DFT results

At the r2SCAN+rVV10//rev-vdW-DF2 level, Ru(PF3)* on O-precovered Ru(0001), 9.8 O nm⁻² (simulation cell of 1.02 nm² in the surface plane) (remark: the same calculation in rev-vdW-DF2 missed its lab check on clean surfaces; a bond is so stretched that an adsorbate may be little more than its pieces; a ligand is bound by another atom than usual) shows a change in adsorbate binding energy from the clean surface (positive = weakened, negative = strengthened) of 1.06 eV.